{"compound": "gas-phase dissociative electron attachment e⁻ + AuMe(PF3) → Au(PF3) + CH3⁻", "method": "CCSD(T)//ωB97X-D3(BJ)", "remark": "not checked against measurements", "thermochemical threshold at 0 K [eV]": 3.28}
{"compound": "gas-phase dissociative ionization e⁻ + Co(CO)2(NO)(PMe3) → Co(CO)2(NO) + PMe3⁺ + 2 e⁻", "method": "PBE0-D3(BJ)//ωB97X-D3(BJ)", "remark": "not checked against measurements", "thermochemical threshold at 0 K [eV]": 9.38}